According to r²SCAN+rVV10, C4H13NO6P2Zn (P-1) has an elastic stiffness C24 of -19.2 GPa, an elastic stiffness C25 of 4.1 GPa, an elastic stiffness C26 of 4.3 GPa, an elastic stiffness C34 of -10.5 GPa, an elastic stiffness C35 of 2.3 GPa and an elastic stiffness C36 of 7.0 GPa.
According to r²SCAN+rVV10, C2H8AgN2O4Re (P-1) has an elastic stiffness C44 of 16.3 GPa, an elastic stiffness C55 of 7.5 GPa, an elastic stiffness C66 of 7.4 GPa, an elastic stiffness C14 of -1.7 GPa, an elastic stiffness C15 of -1.5 GPa and an elastic stiffness C16 of 4.7 GPa.
According to DFT-r2SCAN, Ge7Si9 (P1) has an elastic stiffness C11 of 179 GPa, an elastic stiffness C12 of 25.5 GPa, an elastic stiffness C13 of 53.6 GPa, an elastic stiffness C22 of 179 GPa, an elastic stiffness C23 of 53.6 GPa and an elastic stiffness C33 of 150 GPa.
At the DFT-r2SCAN level, Ba3F8Sr (I4/mmm) shows an elastic stiffness C11 of 101 GPa, an elastic stiffness C12 of 45.8 GPa, an elastic stiffness C13 of 45.3 GPa, an elastic stiffness C33 of 101 GPa, an elastic stiffness C44 of 27.3 GPa and an elastic stiffness C66 of 27.3 GPa.
According to r²SCAN+rVV10, orthorhombic CaCl2 (Pnnm) has an elastic stiffness C44 of 13.5 GPa, an elastic stiffness C55 of 10.1 GPa and an elastic stiffness C66 of 33.5 GPa.
At the r²SCAN+rVV10 level, Bi2In3Sr2 (C2/m) shows an elastic stiffness C11 of 62.0 GPa, an elastic stiffness C12 of 31.0 GPa, an elastic stiffness C13 of 16.5 GPa, an elastic stiffness C22 of 47.0 GPa, an elastic stiffness C23 of 31.1 GPa and an elastic stiffness C33 of 64.9 GPa.
At the r²SCAN+U level, γ-MnO2 (C2/m) shows an elastic stiffness C46 of 5.4 GPa.
At the DFT-r2SCAN level, Bi4MgO8 (P1) shows an elastic stiffness C45 of -3.2 GPa, an elastic stiffness C46 of -1.1 GPa and an elastic stiffness C56 of -18.4 GPa.
At the DFT-r2SCAN level, AsBe2Ge2P3 (C2) shows an elastic stiffness C11 of 177 GPa, an elastic stiffness C12 of 52.7 GPa, an elastic stiffness C13 of 33.9 GPa, an elastic stiffness C22 of 155 GPa, an elastic stiffness C23 of 53.6 GPa and an elastic stiffness C33 of 173 GPa.
At the r²SCAN+U level, F5K2Ti (Pnma) shows an elastic stiffness C44 of 13.5 GPa, an elastic stiffness C55 of 20.3 GPa and an elastic stiffness C66 of 16.5 GPa.
At the r²SCAN+rVV10 level, CaGaSb (Pnma) shows an elastic stiffness C11 of 82.9 GPa, an elastic stiffness C12 of 21.0 GPa, an elastic stiffness C13 of 32.5 GPa, an elastic stiffness C22 of 81.6 GPa, an elastic stiffness C23 of 26.6 GPa and an elastic stiffness C33 of 73.1 GPa.
According to DFT-r2SCAN, ScZr3Fe8 (R3m) has an elastic stiffness C11 of 248 GPa, an elastic stiffness C12 of 78.7 GPa, an elastic stiffness C13 of 72.0 GPa, an elastic stiffness C33 of 255 GPa, an elastic stiffness C44 of 76.3 GPa and an elastic stiffness C14 of -11.1 GPa.
At the r²SCAN+rVV10 level, C6H11NO2 (P-1) shows an elastic stiffness C11 of 40.2 GPa, an elastic stiffness C12 of 14.9 GPa, an elastic stiffness C13 of 9.9 GPa, an elastic stiffness C22 of 33.5 GPa, an elastic stiffness C23 of 10.2 GPa and an elastic stiffness C33 of 37.6 GPa.
At the DFT-r2SCAN level, InNiRuSc (Pmmm) shows an elastic stiffness C11 of 221 GPa, an elastic stiffness C12 of 118 GPa, an elastic stiffness C13 of 120 GPa, an elastic stiffness C22 of 226 GPa, an elastic stiffness C23 of 92.1 GPa and an elastic stiffness C33 of 251 GPa.
According to r²SCAN+U, KVOF3 (C2/m) has an elastic stiffness C44 of 24.6 GPa, an elastic stiffness C55 of 15.5 GPa, an elastic stiffness C66 of 20.1 GPa, an elastic stiffness C15 of 2.2 GPa, an elastic stiffness C25 of 0.7 GPa and an elastic stiffness C35 of 0.9 GPa.
According to DFT-r2SCAN, CaAs2 (Pnma) has an elastic stiffness C11 of 74.1 GPa, an elastic stiffness C12 of 32.9 GPa, an elastic stiffness C13 of 20.8 GPa, an elastic stiffness C22 of 107 GPa, an elastic stiffness C23 of 33.7 GPa and an elastic stiffness C33 of 98.0 GPa.
At the DFT-r2SCAN level, GeHoNi (Pnma) shows an elastic stiffness C44 of 81.2 GPa, an elastic stiffness C55 of 69.2 GPa and an elastic stiffness C66 of 61.6 GPa.
According to DFT-r2SCAN, GaMn4N2Zn (P-6m2) has an elastic stiffness C11 of 167 GPa, an elastic stiffness C12 of 40.2 GPa, an elastic stiffness C13 of 39.4 GPa, an elastic stiffness C33 of 195 GPa and an elastic stiffness C44 of 73.8 GPa.
According to r²SCAN+U, CoMn5O24P6 (P1) has an elastic stiffness C24 of 2.8 GPa, an elastic stiffness C25 of 4.6 GPa, an elastic stiffness C26 of 2.0 GPa, an elastic stiffness C34 of 0.9 GPa, an elastic stiffness C35 of 12.6 GPa and an elastic stiffness C36 of 4.6 GPa.
According to DFT-r2SCAN, scheelite-type lithium scandium tetrafluoride has an elastic stiffness C16 of 13.2 GPa.
According to r²SCAN+rVV10, C16H4N4Cl4 (P-1) has an elastic stiffness C44 of 20.7 GPa, an elastic stiffness C55 of 11.3 GPa, an elastic stiffness C66 of 11.5 GPa, an elastic stiffness C14 of -4.7 GPa, an elastic stiffness C15 of -4.8 GPa and an elastic stiffness C16 of 5.8 GPa.
At the DFT-r2SCAN level, Cu4NiS7Si2 (P1) shows an elastic stiffness C45 of 2.0 GPa, an elastic stiffness C46 of 1.6 GPa and an elastic stiffness C56 of -3.3 GPa.
According to r²SCAN+rVV10, C4H6AgN3O3S (P-1) has an elastic stiffness C45 of -1.1 GPa, an elastic stiffness C46 of 2.7 GPa and an elastic stiffness C56 of 0.0 GPa.
At the DFT-r2SCAN level, La2RuSi (Amm2) shows an elastic stiffness C11 of 98.2 GPa, an elastic stiffness C12 of 52.3 GPa, an elastic stiffness C13 of 52.5 GPa, an elastic stiffness C22 of 105 GPa, an elastic stiffness C23 of 53.7 GPa and an elastic stiffness C33 of 56.5 GPa.
According to DFT-r2SCAN, Fe3Nb2Sn (P6_3/mmc) has an elastic stiffness C11 of 274 GPa, an elastic stiffness C12 of 104 GPa, an elastic stiffness C13 of 98.7 GPa, an elastic stiffness C33 of 260 GPa and an elastic stiffness C44 of 52.6 GPa.
At the DFT-r2SCAN level, C2La6NO2 (C2/m) shows an elastic stiffness C44 of 44.0 GPa, an elastic stiffness C55 of 47.7 GPa, an elastic stiffness C66 of 49.2 GPa, an elastic stiffness C15 of -1.4 GPa, an elastic stiffness C25 of 1.5 GPa and an elastic stiffness C35 of 0.7 GPa.
At the r²SCAN+rVV10 level, Br2ClSc (C2/m) shows an elastic stiffness C46 of -1.1 GPa.
According to DFT-r2SCAN, AgO8P2Ru (C2/m) has an elastic stiffness C44 of 26.1 GPa, an elastic stiffness C55 of 53.3 GPa, an elastic stiffness C66 of 43.2 GPa, an elastic stiffness C15 of 32.2 GPa, an elastic stiffness C25 of 27.4 GPa and an elastic stiffness C35 of 19.6 GPa.
According to r²SCAN+U, MnO3Zr (R3c) has an elastic stiffness C11 of 294 GPa, an elastic stiffness C12 of 145 GPa, an elastic stiffness C13 of 121 GPa, an elastic stiffness C33 of 237 GPa, an elastic stiffness C44 of 77.7 GPa and an elastic stiffness C14 of 0.4 GPa.
According to DFT-r2SCAN, AsNSr2Zn (P2_1/m) has an elastic stiffness C11 of 101 GPa, an elastic stiffness C12 of 32.5 GPa, an elastic stiffness C13 of 34.7 GPa, an elastic stiffness C22 of 139 GPa, an elastic stiffness C23 of 25.7 GPa and an elastic stiffness C33 of 91.7 GPa.
According to DFT-r2SCAN, CHfTa (Pnma) has an elastic stiffness C11 of 369 GPa, an elastic stiffness C12 of 134 GPa, an elastic stiffness C13 of 150 GPa, an elastic stiffness C22 of 420 GPa, an elastic stiffness C23 of 92.1 GPa and an elastic stiffness C33 of 373 GPa.
At the DFT-r2SCAN level, Zn (zinc) (C2/m) shows an elastic stiffness C44 of 81.4 GPa, an elastic stiffness C55 of 36.6 GPa, an elastic stiffness C66 of 40.6 GPa, an elastic stiffness C15 of 17.2 GPa, an elastic stiffness C25 of -6.3 GPa and an elastic stiffness C35 of 16.2 GPa.